Within PET-OMAD-S (machine-learned potential), a neutral Pb vacancy in PbGe7 (P3m1, trigonal) (32-atom cell, Pb-rich growth conditions) is found to have a formation enthalpy of 0.33 eV.
When ZrO2 (tetragonal, P42/nmc) is measured, the mean surface energy is 0.9 J/m² (nanostructure, surface enthalpy, nanocrystalline samples, area from XRD crystallite size, oxide melt solution calorimetry). Within DFT (PBE), a (100)-oriented t-zirconia surface (5.4 Å thick) (remark: doubtful: it includes the strain energy of another functional's geometry) is found to have a surface energy of 1.59 J/m².
A neutral O vacancy in cadmium hafnate (R3c, rhombohedral) (70-atom cell, μ_i = μ_i(pure element)) was studied in DFT (PBE) (remark: doubtful: it includes the strain energy of another functional's geometry), where its formation enthalpy equals 4.36 eV.
a (010)-oriented GaAl2In3N6 surface (Cm, monoclinic) (5.0 Å thick) was studied in DFT (r2SCAN), where its electron affinity equals 4.31 eV.
Cd2MgTe3 (P3m1, trigonal) was studied in DFT (PBE), where its lattice parameter a equals 4.659 Å and its unit cell dimension c equals 11.38 Å.
Within DFT (PBEsol), SnGe7 (Pmm2) is found to have an electronic density of states near the Fermi level (within about 0.4 eV) of 0.064 states/eV per atom.
A free-standing 2D crystal of WCu2S2Se2 (Cmm2, orthorhombic) (2L) was studied in hybrid DFT (HSE06) (remark: doubtful), where its VBM depth below vacuum equals 6.24 eV.
Within DFT (PBE), a (11-20)-oriented ordered Hf0.5Ti0.5C surface (R-3m, rhombohedral) (6.4 Å thick) is found to have a surface energy of 3.33 J/m².